With r²SCAN with HSE06's shift, we obtain for amorphous Si<sub>0.5</sub>B<sub>0.25</sub>Ti<sub>0.25</sub>O<sub>1.875</sub> (remark: a learned potential made the glass) a calculated Tauc gap energy E<sub>T</sub> of 4.81 eV and a n at 633 nm of 1.635.
With DFT (r2SCAN), we obtain for amorphous As<sub>17</sub>S<sub>5</sub>Se<sub>78</sub> (remark: a learned potential made the glass) an ε<sub>s</sub> of 8.94.
With DFT (r2SCAN), we obtain for amorphous Cu<sub>32</sub>Ni<sub>26</sub>P<sub>14</sub>Zr<sub>28</sub> (remark: a learned potential made the glass) a mass density ρ<sub>m</sub> of 7.492 g/cc, an average coordination number Z of 11.4, an average distance between bonded atoms of 2.700 angstrom and a formation energy per atom of -0.451 eV/atom.
With DFT (r2SCAN), we obtain for amorphous Al<sub>0.65</sub>Na<sub>0.35</sub>O<sub>1.15</sub> (remark: a learned potential made the glass) an ε<sub>s</sub> of 7.22.
Calculations on amorphous Ge<sub>50</sub>Si<sub>11</sub>Te<sub>39</sub> with r²SCAN+rVV10 (remark: a learned potential made the glass) yield a mass density ρ<sub>m</sub> of 5.131 g/cc, an E of 39.1 GPa, an average coordination number Z of 3.23, an average distance between bonded atoms of 2.576 angstrom and a formation energy per atom of 0.0992 eV/atom.
Calculations on amorphous Sb40S60 with r²SCAN with HSE06's shift (remark: a learned potential made the glass; this method failed a lab check: Tauc gap, between like materials) yield a calculated Tauc gap energy E<sub>T</sub> of 2.04 eV.
Calculations on amorphous In70Zn30 oxide with DFT (r2SCAN) (remark: a learned potential made the glass) yield an ε<sub>s</sub> of 15.7.
With r²SCAN+rVV10, we obtain for amorphous Nb44Ti38W11Si7 oxide (remark: a learned potential made the glass) a mass density ρ<sub>m</sub> of 4.292 g/cc, an E of 71.8 GPa, an average cation coordination number of 5.39, an average distance between bonded atoms of 1.915 angstrom and a formation energy per atom of -2.90 eV/atom.
Calculations on amorphous Y<sub>0.56</sub>Zr<sub>0.39</sub>Nb<sub>0.05</sub>O<sub>1.745</sub> with r²SCAN with HSE06's shift (remark: a learned potential made the glass) yield a calculated Tauc gap energy E<sub>T</sub> of 4.88 eV and a n at 633 nm of 2.082.
Calculations on amorphous Ta52Ba19Ti17Zr12 oxide with r²SCAN with HSE06's shift (remark: a learned potential made the glass) yield a calculated Tauc gap energy E<sub>T</sub> of 4.68 eV and a n at 633 nm of 2.065.
With r²SCAN+rVV10, we obtain for amorphous Al<sub>0.57</sub>Si<sub>0.36</sub>Ca<sub>0.07</sub>O<sub>1.645</sub> (remark: a learned potential made the glass) a mass density ρ<sub>m</sub> of 2.703 g/cc, an E of 96.1 GPa, an average cation coordination number of 4.39, an average distance between bonded atoms of 1.805 angstrom and a formation energy per atom of -3.11 eV/atom.
Calculations on amorphous La<sub>0.5</sub>Hf<sub>0.24</sub>Lu<sub>0.13</sub>Zr<sub>0.13</sub>O<sub>1.685</sub> with r²SCAN with HSE06's shift (remark: a learned potential made the glass) yield a calculated Tauc gap energy E<sub>T</sub> of 5.25 eV and a n at 633 nm of 2.063.
Calculations on amorphous Ti<sub>0.43</sub>Al<sub>0.37</sub>Zr<sub>0.2</sub>O<sub>1.815</sub> with r²SCAN+rVV10 (remark: a learned potential made the glass) yield a mass density ρ<sub>m</sub> of 4.116 g/cc, an E of 147 GPa, an average cation coordination number of 5.46, an average distance between bonded atoms of 1.946 angstrom and a formation energy per atom of -3.35 eV/atom.
Calculations on amorphous Ge<sub>18</sub>S<sub>41</sub>Sb<sub>31</sub>Se<sub>10</sub> with DFT (r2SCAN) (remark: a learned potential made the glass) yield an ε<sub>s</sub> of 16.6.
With r²SCAN with HSE06's shift, we obtain for amorphous Zr69Ta31 oxide (remark: a learned potential made the glass) a calculated Tauc gap energy E<sub>T</sub> of 4.88 eV and a n at 633 nm of 2.166.
Calculations on amorphous Sn<sub>0.53</sub>Hf<sub>0.23</sub>In<sub>0.17</sub>Ga<sub>0.07</sub>O<sub>1.88</sub> with r²SCAN+rVV10 (remark: a learned potential made the glass) yield a mass density ρ<sub>m</sub> of 7.198 g/cc, an E of 129 GPa, an average cation coordination number of 5.91, an average distance between bonded atoms of 2.082 angstrom and a formation energy per atom of -2.22 eV/atom.
With r²SCAN with HSE06's shift, we obtain for amorphous SiYCaO<sub>x</sub>N<sub>y</sub> (Si:Y:Ca = 78:16:6, O:N = 41:59) (remark: a learned potential made the glass) a calculated Tauc gap energy E<sub>T</sub> of 4.78 eV and a n at 633 nm of 1.911.
Calculations on amorphous As<sub>28</sub>Ge<sub>41</sub>Se<sub>16</sub>Te<sub>15</sub> with r²SCAN+rVV10 (remark: a learned potential made the glass) yield a mass density ρ<sub>m</sub> of 5.081 g/cc, an E of 35.8 GPa, an average coordination number Z of 3.09, an average distance between bonded atoms of 2.521 angstrom and a formation energy per atom of 0.0322 eV/atom.
Calculations on amorphous Si<sub>0.66</sub>B<sub>0.29</sub>Ca<sub>0.05</sub>O<sub>1.805</sub> with r²SCAN with HSE06's shift (remark: a learned potential made the glass) yield a calculated Tauc gap energy E<sub>T</sub> of 7.60 eV and a n at 633 nm of 1.460.
Calculations on amorphous As<sub>23</sub>Se<sub>70</sub>Si<sub>7</sub> with r²SCAN+rVV10 (remark: a learned potential made the glass) yield a mass density ρ<sub>m</sub> of 4.151 g/cc, an E of 14.1 GPa, an average coordination number Z of 2.37, an average distance between bonded atoms of 2.384 angstrom and a formation energy per atom of -0.0872 eV/atom.
With r²SCAN with HSE06's shift, we obtain for amorphous Si63Al37 oxynitride with 45% N (remark: a learned potential made the glass) a calculated Tauc gap energy E<sub>T</sub> of 5.13 eV and a n at 633 nm of 1.791.
With r²SCAN+rVV10, we obtain for amorphous La53Si47 oxide (remark: a learned potential made the glass) a mass density ρ<sub>m</sub> of 4.775 g/cc, an E of 74.7 GPa, an average cation coordination number of 5.71, an average distance between bonded atoms of 2.224 angstrom and a formation energy per atom of -3.45 eV/atom.
With DFT (r2SCAN), we obtain for amorphous Si70Y30 oxide (remark: a learned potential made the glass) an ε<sub>s</sub> of 7.62.
With DFT (r2SCAN), we obtain for amorphous Co<sub>12</sub>Fe<sub>68</sub>Hf<sub>20</sub> (remark: a learned potential made the glass) a mass density ρ<sub>m</sub> of 9.837 g/cc, an average coordination number Z of 12.6, an average distance between bonded atoms of 2.689 angstrom and a formation energy per atom of 0.0158 eV/atom.